Calculated properties

Within r²SCAN, the (151) surface of NbMoB [Cmcm] is found to have an E_surf of 3.19 J/m².
Within HSE06+D3, TiSrN2 [No. 129] is found to have a volume per atom of 13.9 Å³/atom.
ThBiTe [No. 129] was studied in r²SCAN, where its Allen-Dynes logarithmic average frequency ωln calculated with the r2SCAN functional equals 9.2 meV and its electron–phonon coupling constant times mean square phonon energy in r2SCAN equals 33 meV².
Pb3La5C [No. 193] was studied in r²SCAN, where its volume per atom equals 31.2 Å³/atom.
Within anisotropic Eliashberg theory in r²SCAN, Ti6ON5 [No. 12] is found to have a superconducting transition temperature from anisotropic Eliashberg theory with the r2SCAN functional of 18.3 K.
Within r²SCAN+DMFT at 600 K with a fixed double counting, FeMnB2 [No. 38] is found to have a relative resistivity variation (assumed scattering rate 1/τ → 0.1/τ) of 17 % and an electronic thermal conductivity κe in the paramagnetic state at 600 K from DMFT of 14.5 W/mK.
Ti2CaSrGe2O10 [No. 4] was studied in r²SCAN+rVV10, where its magnetic moment per atom equals 0.00 μB/atom.
Ni2Nd3Ge2 [No. 57] was studied in r²SCAN (remark: 4f moments left out; the magnetic order is undecided), where its magnetic moment per atom equals 0.11 μB/atom.
Ga3CuP2Se2 [No. 115] was studied in r²SCAN with independent particles and HSE06's gap, where absorption reaches 1 per μm, where its photon energy at which the absorption coefficient reaches 1 μm⁻¹ equals 1.71 eV.
wurtzite lanthanum nitride was studied in r²SCAN+rVV10, where its r2SCAN phonon thermal conductivity in the a direction at 300 K from Boltzmann transport theory equals 22.86 W/mK, its BTE-calculated b-direction phonon thermal conductivity κph at 300 K in r2SCAN equals 22.86 W/mK, its lattice thermal conductivity along [001] at 300 K obtained by solving the BTE with r2SCAN force constants equals 33.23 W/mK, its r2SCAN BTE mean free path Λ50 at 50% thermal conductivity accumulation at 300 K equals 59.3 nm, its isotropic average of the lattice thermal conductivity tensor at 300 K without isotopic disorder (phonon Boltzmann equation, r2SCAN meta-GGA) equals 26.32 W/mK and its four-phonon (4ph) share of scattering among the phonons responsible for heat transport at 300 K from the Peierls–Boltzmann equation in r2SCAN equals 4.6 %.
Ir2Mg5La [No. 71] was studied in r²SCAN, where its volume per atom equals 21.2 Å³/atom.
Within Boltzmann equation in r²SCAN, FeLaTeO6 [No. 163] (remark: without scattering by spins) is found to have a max/min LTC anisotropy at 300 K (DFT-r2SCAN + BTE) of 1.18, a lattice thermal conductivity along the least conductive direction at 300 K (BTE, r2SCAN) of 4.90 W/mK and a r²SCAN-calculated mean κph at 300 K of 5.5 W/mK.
Within r²SCAN, AlPd14Si [No. 123] is found to have a theoretical density of 10.97 g/cm^3, an energy above the convex hull of competing phases of 56 meV atom⁻¹, an atomisation energy per atom of 4.38 eV per atom and a total DOS at the Fermi energy of 0.85 per eV per atom.
Within r²SCANh, K3B5O10H2 [No. 43] is found to have a calculated smallest valence-to-conduction band separation at the same k-point of 6.40 eV, a theoretical density of 2.19 g/cm^3 and an energy above the convex hull of competing phases of 4 meV atom⁻¹.
HgMg2Te3 [No. 9] was studied in r²SCAN+rVV10, where its average sound velocity vm equals 1.77 km/s, its fastest elastic wave speed in any crystal direction equals 3.55 km/s, its slowest speed of sound in any crystal direction equals 1.21 km/s, its polycrystalline acoustic impedance equals 17.2 MRayl and its minimum lattice thermal conductivity at 300 K (Cahill model) equals 0.34 W/mK.
Ag3TeSe [No. 155] was studied in r²SCAN, where its shear modulus equals 16 GPa and its elastic modulus equals 43 GPa.